Computed values

rutile SnO2(110), initially clean, with 3.1 adsorbed H per nm², 1.29 nm² surface cell
functional: r2SCAN+rVV10
remark: a rebuilt layer, which a real surface needn't reach; electrons probably enter the slab's conduction band, so it's sensitive to the cell and method; from a provisional projection; sensitive to the slab's thickness
average O-Sn back-bond ICOHP before surface modification (bonds that stay intact, surface O that receives 1 added H): -5.63 eV
average O-Sn back-bond ICOHP after surface modification (unbroken bonds, surface O with 1 added H): -3.86 eV